Calculated properties

[SCAN+rVV10] rhombohedral Mo3Si5C8 in R3m, P(Si) center (site 4 of 5), 20% P substitution: density of states within about 0.4 eV of the Fermi energy = 0.413 states/eV per atom
[r²SCAN] monoclinic Sn3Zr8SiGe4 in Cm: density of states within about 0.4 eV of the Fermi energy = 0.341 states/eV per atom, mixing enthalpy with respect to Pmc21 Zr2SiGe and Pmc21 Zr2SnGe = 3.168 meV atom⁻¹
[r²SCAN] ScNi2Zn10 in P-1, Co substituting for Ni, 1 in 4: density of states within about 0.4 eV of the Fermi energy = 0.447 states/eV per atom
[HSE12] MgY3Ag4 in P4/mmm, neutral Ag vacancy, 32-atom cell: density of states within about 0.4 eV of the Fermi energy = 0.561 states/eV per atom
[HISS] tetragonal YSi3 in I4/mmm, Sn(Si) center (site 2 of 2), substituted fraction x = 1/24: density of states within about 0.4 eV of the Fermi energy = 0.291 states/eV per atom
[r2SCAN+SOC] orthorhombic Ti2CaO4 in Cmcm, Ba(Ca) center, substituted fraction x = 1/6: density of states within about 0.4 eV of the Fermi energy = 0.405 states/eV per atom
[r²SCAN] orthorhombic MoZr3Si2 in Pmc21, V(Zr)^× center (site 3 of 3), 24-atom simulation cell: density of states within about 0.4 eV of the Fermi energy = 0.744 states/eV per atom
[PBEsol] Sc4TeSe3 in Pmmm, neutral O interstitial, 32-atom cell (remark: doubtful: the average over energy may be far from the value at the Fermi level itself, and can even change the other way): density of states within about 0.4 eV of the Fermi energy = 0.605 states/eV per atom
[r2SCAN+SOC] hexagonal CuAuBa2As2 in P-6m2, Ni(Cu) center, substituted fraction x = 1/4: density of states within about 0.4 eV of the Fermi energy = 0.244 states/eV per atom
[HSE06] tetragonal InHfMg2 in P4/mmm, In(i)^× center, 32-atom simulation cell: density of states within about 0.4 eV of the Fermi energy = 0.308 states/eV per atom
[r2SCAN+SOC] hexagonal ZrTe in P-6m2, Ca(Zr) center, 25% Ca substitution: density of states within about 0.4 eV of the Fermi energy = 0.674 states/eV per atom
[PBEsol] orthorhombic Sc4Sb3S in Cmmm: density of states within about 0.4 eV of the Fermi energy = 0.366 states/eV per atom, arithmetic mean of the Voigt and Reuss shear moduli = 44.27 GPa, Young's modulus (Voigt–Reuss–Hill average) = 111.6 GPa, ν (Hill average) = 0.260, polycrystalline P-wave velocity = 5.074 km s⁻¹, shear sound speed (polycrystalline) = 2.889 km s⁻¹
[r²SCAN] tetragonal AlInCu2Pt2Ti2 in P-4m2, Hf(Ti) center (14-fold site), substituted fraction x = 1/8: density of states within about 0.4 eV of the Fermi energy = 0.397 states/eV per atom
[PBEsol] monoclinic Al5Ga2Ag in C2/m, Ag(Al)^× center (site 4 of 4), 32-atom simulation cell: density of states within about 0.4 eV of the Fermi energy = 0.356 states/eV per atom
[PBEsol] orthorhombic SnZnAgZr in Pmmm, Zr(Zn)^× center, 32-atom simulation cell: density of states within about 0.4 eV of the Fermi energy = 0.410 states/eV per atom
[PBEsol] Rh3S8 in R-3, Br substituting for S (4-fold site), 1 in 24: density of states within about 0.4 eV of the Fermi energy = 0.256 states/eV per atom